Simulation summary

[r²SCAN] Ge vacancy near the SiO2/Si0.5Ge0.5(001) interface (Si0.5Ge0.5 strained to Si), Si0.5Ge0.5 side of interface 2, d = 9.0 Å, NN = 2 Ge + 2 Si (remark: one site in one model; one charge is only metastable; a nearby site is lower; a lower state of another sort isn't counted; not converged with the cell's size; the same calculation in HSE06 missed its lab check): transition level above valence band of Si0.5Ge0.5 (0/-1) = -0.02 eV